| compound | space group | case | experiment | method | remark | result |
|---|---|---|---|---|---|---|
| Li5Na3O4 | P-43m | - | - | GGA-PBEsol | - | volumetric mass density 2.203 g/cm^3; nearest-neighbor distance averaged over all atoms 2.135 Å; cell parameter a 5.019 Å; Li–neighbour distance averaged over the 4 closest atoms 2.151 Å; Na–neighbour distance averaged over the 4 closest atoms 2.215 Å |
| SnO | - | sheet | - | PBE+D3(BJ) | - | electron affinity (EA) 2.43 eV |
| Cu2CaO3 | Pmmn | Li atom occupying a Cu lattice site, site fraction 1/8 | - | PBE+D3(BJ) | doubtful: it includes the strain energy of another functional's geometry | energy of substitution -2.42 eV |
| Zn3HgS2Se2 | P1 | - | - | GGA-PBE | - | calculated band gap 0.71 eV |
| InTe | P6_3/mmc | Cd atom occupying an In lattice site, site fraction 1/16 | - | DFT-LDA | doubtful: it includes the strain energy of another functional's geometry | energy of substitution 0.40 eV |
| Ni2GeSi(001) surface | P2_1/m | 5.7 Å slab | - | rev-vdW-DF2 | doubtful: it includes the strain energy of another functional's geometry | surface energy 1.58 J/m² |
| Hf2MgO5(001) surface | Cmcm | 5.2 Å slab | - | GGA-PBEsol | - | nearest-neighbor distance averaged over all atoms 1.923 Å; height difference between the highest and lowest nuclei in the film 4.306 Å; shortest interatomic distance 1.834 Å |
| alpha-TiCl3 | - | sheet, N = 3 layers | - | HSE | - | magnetic moment per atom 0.25 μB per atom |
| rock-salt PbSe | Fm-3m | (001) surface, 12.4 Å film | - | WC | - | IP 4.59 eV |
| CrTi2N3 | Immm | - | - | PET-OMat-S (machine-learned potential) | - | ΔEf -1.32 eV atom⁻¹ |
| hP12-WB2 | - | C atom occupying a B lattice site (site 3 of 3), site fraction 1/32 | - | r²SCAN | - | cell parameter a 3.003 Å; unit-cell parameter c 14.03 Å; average distance from the dopant site to its 3 nearest neighbors 1.704 Å; volume change per atom -0.247 % |
| GeSi2N4 | P21/m | (010) surface, 7.4 Å film | - | PBE0@PBE | - | IP 7.11 eV |
| ZrSiO4(100) surface | I-4m2 | 7.4 Å slab | bulk ZrSiO4 (phase not stated): band gap = 6.5 eV | RPBE | - | calculated band gap 3.14 eV |
| Sb4SSe5 | - | neutral Se vacancy (site 2 of 3) in a sheet, 20-atom cell | - | HSE | - | electron affinity (EA) 4.46 eV |
| ReMoS4 | - | neutral S monovacancy (next to 2 Mo and 1 Re) in a sheet, supercell of 36 atoms | - | r²SCAN | - | density of electronic states g(E) within roughly 0.4 eV on either side of the Fermi level 0.295 states/eV per atom |
| SnSi4C3Ge2(100) surface | I-4m2 | 3.5 Å slab | - | PET-OMat-S (machine-learned potential) | - | surface energy 0.78 J/m² |
| VScSr2O6(100) surface | I4/m | 11.1 Å slab | - | SevenNet-l3i5 (machine-learned potential) | - | surface energy 0.81 J/m² |
| LiSbTi2S6 | R3 | - | - | HSE | - | calculated largest Eg near the Fermi energy 1.135 eV; calculated E_gap (HOMO-LUMO) 1.135 eV |
| Hf3Sb | P63/mmc | (0001) surface, 7.7 Å film | - | DFT-LDA | - | density of electronic states g(E) within roughly 0.2 eV on either side of the Fermi level 1.087 states/eV per atom |
| NbHfCN(11-20) surface | R3m | 4.8 Å slab | - | PET-OMat-S (machine-learned potential) | - | surface energy 2.75 J/m² |
| W2S3Se | Pmn21 | neutral S-on-Se antisite, 24-atom cell, from the pure elements | - | PBE+D3(BJ) | - | ΔEf -0.61 eV |
| rhombohedral InSe | - | sheet, N = 2 layers | - | PBE+D3(BJ) | - | IP 5.63 eV |
| PbSi2Ge3 | P3m1 | - | - | GGA-PBE | - | ΔEf 0.18 eV atom⁻¹ |
| HfO2 | P42/nmc | (100) surface, 19.5 Å film | bulk HfO2 (monoclinic, P21/c): band gap = 5.7 eV | r²SCAN | - | calculated band gap 4.32 eV |